Simulation summary

* H2Se adsorbed on bare Mo(110), coverage 0.89 per nm², intact: RPBE (remark: at best metastable, as a reacted form is lower in r2SCAN+rVV10) closest bonding distance of adsorbate Se to surface Mo 2.63 Å